reaction Mo((CH3)3CN)(N(CH3)2)2* → Mo(N(CH3)2)2* + (CH3)3CN* on Mo(321) | RPBE//rev-vdW-DF2 | activation barrier from the adsorbed reactant: 0.27 eV
AuCu3-type LuGa3, geometry optimized at the r²SCAN level | r2SCAN + Boltzmann transport with a constant mean free path (remark: this method missed its lab check) | apparent carrier density from the size of the mean Hall coefficient at 295 K: 18.9 ×10²² cm⁻³ | Hall mobility at 295 K per nm of mean free path: 0.362 cm²/(V s)
the gas-phase dissociation LaHEt2⁻ → LaEt2⁻ (rearranged) + H | ωB97M-V//ωB97X-D3(BJ) (remark: not checked against measurements) | dissociation energy at 0 K: 2.83 eV
monoclinic ZrO2 [P21/c], interstitial Zr, charge -1, spin 1/2, about C1 symmetry, nucleus: O with 4 Zr at 2.14 to 2.26 Å, 2.15 Å from the atom with the most spin | DFT-HSE06 (remark: the sign means little, as η is near 1) | quadrupole coupling eQVzz/h of ¹⁷O: -0.57 MHz | field-gradient asymmetry η: 0.99
gallium arsenide (GaAs) [F-43m, cubic], substitutional C on the Ga site at the As-core 90° Shockley partial, Burgers vector 1/6⟨112⟩, line along ⟨110⟩, glide plane (111), core structure: glide set, with the double-period reconstruction, one defect per 16.0 Å of line | HSE06 on r2SCAN geometries (remark: not checked against measurements) | most stable charge state (at the core, Fermi level at mid-gap): -1 e | most stable charge state (in the bulk, Fermi level at mid-gap): 1 e | transition level above the bulk valence band (+1/0, in the bulk): 1.20 eV | transition level above the bulk valence band (0/-1, in the bulk): 1.21 eV
B4C [Cm], P on C's site, on the 2a site with 6 B neighbours at a mean 1.74 Å | DD-RSH-CAM (remark: this method missed its lab check) | highest stable charge: 1 e
In adatom on free-standing 1H-WSe2 monolayer with a WSe_6 vacancy, one W removed with all six nearest Se, adatom at its binding site | r2SCAN+rVV10 (remark: this method missed its lab check) | distance from the sheet's mid-plane: 0.00 Å
gas-phase dissociative electron attachment e⁻ + GeMe2(vinyl) → GeMe2 + C2H3⁻ | PBE0-D3(BJ)//ωB97X-D3(BJ) (remark: not checked against measurements; a structure keeps a stray imaginary mode) | thermochemical threshold energy at 0 K: 2.00 eV